DFT results

ordered NbSe<sub>0.25</sub>S<sub>1.75</sub> [P3m1, no. 156] | LDA | density of states within about 0.4 eV of the Fermi level 0.539 states/eV per atom
MgZr<sub>2</sub>(10-11) slab [C2/m, no. 12], 8.2 Å film | LDA (remark: doubtful: it includes the strain energy of another functional's geometry) | surface energy 1.43 J/m²
ZnIn<sub>5</sub>Ga<sub>4</sub> [C2/m, no. 12] | PBEsol | formation energy 0.05 eV per atom
Sr4Sn2Sb3P [Cm] | HSE06 | density 4.908 g/cm³ | mean distance to the nearest neighbour 2.984 Å | lattice constant a 21.21 Å | lattice constant b 4.413 Å | lattice constant c 7.115 Å | β of the conventional cell 90.24 °